Task: estimate the r²SCAN result for Ca₃Ga₃Al (space group C2/m).
Answer: nearest-neighbour Ga–Ga distance 2.55 Å, shortest Ga–Al bond length 2.63 Å and shortest Ca–Ga bond length 3.13 Å

Q: What does r²SCAN give for PrAg₂Si₂ (space group I4/mmm)?
A: The nearest-neighbour Si–Si distance is 2.33 Å, the shortest Ag–Si bond length is 2.60 Å and the shortest Pr–Si bond length is 3.23 Å.